Compound, Space group, System, Theory, Result
AgPd4, #166, "uniaxial ε_[11-20] = +2%, ε_⊥ = 0", EAM (force field), strain-induced change in total energy 4.163 meV per atom; longitudinal stress in uniaxial tension (+) or compression (−) 4.187 GPa
InF3, #167, "(0001) in-plane biaxial strain of +1.5%, no out-of-plane cell relaxation", PET-OMat-S (machine-learned potential), strain-induced change in total energy 0.626 meV per atom; average in-plane stress (σ_xx + σ_yy)/2 (tensile > 0) 0.410 GPa
NbAs2, C2/m, "+2.4% biaxial strain in the (001) plane, other dimensions held", GGA-PBEsol, strain-induced change in total energy 20.41 meV per atom; average in-plane stress (σ_xx + σ_yy)/2 (tensile > 0) 7.404 GPa
Ni3Co6NbTi2, #160, under biaxial strain of -0.5% in the (11-20) plane, PET-OMat-S (machine-learned potential), strain-induced change in total energy 0.666 meV per atom; average in-plane stress (σ_xx + σ_yy)/2 (tensile > 0) -1.819 GPa